Calculated properties

HfTiBN [R3m], -1% (0001) biaxial strain; PET-MAD-S 1.6 (machine-learned potential); energy difference ΔE with respect to the unstrained lattice 3.205 meV per atom; direction-averaged in-plane stress σ_ip (positive for tension) -4.535 GPa
wurtzite SiGe [P63mc], -3% uniaxial strain along [11-20]; DFT (PBE); energy difference ΔE with respect to the unstrained lattice 9.652 meV per atom; σ_uniaxial (tensile > 0) -4.726 GPa
MnFeNi2 [Cmmm], +1.2% biaxial strain in the (100) plane; MEAM (force field); energy difference ΔE with respect to the unstrained lattice 3.157 meV per atom; direction-averaged in-plane stress σ_ip (positive for tension) 3.588 GPa
AuAlSe2, atomically thin sheet, +0.75% equibiaxial in-plane strain; DFT (PBE); energy difference ΔE with respect to the unstrained lattice 0.640 meV per atom; mean in-plane stress (σ_xx + σ_yy)/2 (negative in compression) 0.339 N/m
MoS2, sheet, +1.5% uniaxial strain along a shortest lattice vector; non-SCC DFTB+LJ (tight binding); energy difference ΔE with respect to the unstrained lattice 3.016 meV per atom; uniaxial membrane stress (negative in compression) 2.059 N/m
ordered PbSn2S0.5Se2.5 [Cm], -1.5% axial strain along [001] at fixed cross-section; DFT (PBE); energy difference ΔE with respect to the unstrained lattice 1.009 meV per atom; σ_uniaxial (tensile > 0) -0.807 GPa
tetragonal BaTiO3, +1% [100] uniaxial strain; DFT (PBE); energy difference ΔE with respect to the unstrained lattice 0.744 meV per atom; σ_uniaxial (tensile > 0) 1.799 GPa
Rb4TiPtBr12 [P-3m1], under biaxial strain of +1.6% in the (0001) plane, other dimensions fixed; DFT (PBEsol); energy difference ΔE with respect to the unstrained lattice 1.568 meV per atom; direction-averaged in-plane stress σ_ip (positive for tension) 0.531 GPa
cubic InAs [F-43m], under biaxial strain of +3% in the (110) plane, other dimensions fixed; DFT (PBE); energy difference ΔE with respect to the unstrained lattice 16.80 meV per atom; direction-averaged in-plane stress σ_ip (positive for tension) 3.091 GPa
GeSi3C3Sn [Pm], -0.75% [001] uniaxial strain; PET-OMat-S (machine-learned potential); energy difference ΔE with respect to the unstrained lattice 0.674 meV per atom; σ_uniaxial (tensile > 0) -2.059 GPa
Sc2In2GaN5 [R3m], +1.5% biaxial strain in the (0001) plane; PET-OMat-S+D3(BJ) (machine-learned potential); energy difference ΔE with respect to the unstrained lattice 6.703 meV per atom; direction-averaged in-plane stress σ_ip (positive for tension) 6.046 GPa
ordered SnS1.5Se0.5 [P21/m], -0.75% (001) biaxial strain; PBE+D3(BJ); energy difference ΔE with respect to the unstrained lattice 1.185 meV per atom; direction-averaged in-plane stress σ_ip (positive for tension) -1.064 GPa
C15 ScAl2 [Fd-3m], +1.5% uniaxial strain along [111], other dimensions held; PET-OMAD-S (machine-learned potential); energy difference ΔE with respect to the unstrained lattice 1.837 meV per atom; σ_uniaxial (tensile > 0) 2.200 GPa
ordered W0.75Mo0.25O3 [P4/mmm], -1.2% (110) biaxial strain; DFT (PBEsol); energy difference ΔE with respect to the unstrained lattice 5.923 meV per atom; direction-averaged in-plane stress σ_ip (positive for tension) -5.552 GPa
FeSi-type RhSn, +0.5% [110] uniaxial strain; PET-MAD-S 1.6 (machine-learned potential); energy difference ΔE with respect to the unstrained lattice 0.218 meV per atom; σ_uniaxial (tensile > 0) 0.792 GPa
V6PtPd [Pm-3], -1.5% biaxial strain in the (001) plane; MACE-MPA-0 (machine-learned potential); energy difference ΔE with respect to the unstrained lattice 6.405 meV per atom; direction-averaged in-plane stress σ_ip (positive for tension) -5.143 GPa
CdAl4 [R-3m], +2% [11-20] uniaxial strain; DFT (PBEsol); energy difference ΔE with respect to the unstrained lattice 0.664 meV per atom; σ_uniaxial (tensile > 0) 0.619 GPa
CdZn2SeTe2 [Cm], +2.4% biaxial strain in the (010) plane, other dimensions held; PET-OMat-S (machine-learned potential); energy difference ΔE with respect to the unstrained lattice 10.24 meV per atom; direction-averaged in-plane stress σ_ip (positive for tension) 2.191 GPa
HfPtSe4 [P2/m], -1.5% (100) biaxial strain; PBE+D3(BJ); energy difference ΔE with respect to the unstrained lattice 3.824 meV per atom; direction-averaged in-plane stress σ_ip (positive for tension) -1.735 GPa
CoAg2Al3 [P3m1], -3% uniaxial strain along [1-100], other dimensions held; MACE-MPA-0 (machine-learned potential); energy difference ΔE with respect to the unstrained lattice 6.821 meV per atom; σ_uniaxial (tensile > 0) -4.992 GPa
Sb2SSeTe [R3m], -0.75% (0001) biaxial strain; PET-MAD-S 1.6+D3(BJ) (machine-learned potential); energy difference ΔE with respect to the unstrained lattice 0.735 meV per atom; direction-averaged in-plane stress σ_ip (positive for tension) -0.575 GPa
Fe2Co7Ni [P3m1], +4.5% (0001) biaxial strain; SevenNet-l3i5 (machine-learned potential); energy difference ΔE with respect to the unstrained lattice 45.41 meV per atom; direction-averaged in-plane stress σ_ip (positive for tension) 11.26 GPa
cubic GaN, +1.6% [001] uniaxial strain; DFT (PBE); energy difference ΔE with respect to the unstrained lattice 1.543 meV per atom; σ_uniaxial (tensile > 0) 2.735 GPa
M'-type DyTaO4, -1% (010) biaxial strain; PET-OMat-S (machine-learned potential); energy difference ΔE with respect to the unstrained lattice 2.657 meV per atom; direction-averaged in-plane stress σ_ip (positive for tension) -3.440 GPa
half-Heusler YNiBi, +3% (001) biaxial strain; DFT (PBE); energy difference ΔE with respect to the unstrained lattice 21.15 meV per atom; direction-averaged in-plane stress σ_ip (positive for tension) 4.779 GPa
Cd3SSeTe [Imm2], +1% (001) biaxial strain; DFT (PBE); energy difference ΔE with respect to the unstrained lattice 0.655 meV per atom; direction-averaged in-plane stress σ_ip (positive for tension) 0.408 GPa
CuPt-ordered GaP0.5As0.5, -1% [11-20] uniaxial strain; GFN1-xTB (tight binding); energy difference ΔE with respect to the unstrained lattice 0.662 meV per atom; σ_uniaxial (tensile > 0) -0.935 GPa
ordered Hf0.25Zr0.75O2 [Amm2], -4.5% [001] uniaxial strain; DFT (PBE); energy difference ΔE with respect to the unstrained lattice 21.85 meV per atom; σ_uniaxial (tensile > 0) -14.21 GPa
LiAgSe [P4/nmm], +1% (001) biaxial strain; revTPSS; energy difference ΔE with respect to the unstrained lattice 0.173 meV per atom; direction-averaged in-plane stress σ_ip (positive for tension) 0.813 GPa
MgHfTiO5 [Amm2], -2.4% [001] uniaxial strain; SevenNet-0 (machine-learned potential); energy difference ΔE with respect to the unstrained lattice 4.145 meV per atom; σ_uniaxial (tensile > 0) -4.327 GPa
YScN2 [C2/m], +1.6% [100] uniaxial strain; DFT (PBEsol); energy difference ΔE with respect to the unstrained lattice 3.265 meV per atom; σ_uniaxial (tensile > 0) 5.282 GPa
ordered Ga0.8Al0.2P0.2As0.8 [Cm], +2.25% (001) biaxial strain; PET-OMat-S+D3(BJ) (machine-learned potential); energy difference ΔE with respect to the unstrained lattice 9.035 meV per atom; direction-averaged in-plane stress σ_ip (positive for tension) 2.792 GPa